r2SCAN+rVV10 run on rhombohedral Bi2Se3 (space group R-3m), Ta on Bi's site finished: Bader charge on Ta for defect charge state q = +2 = 1.95 e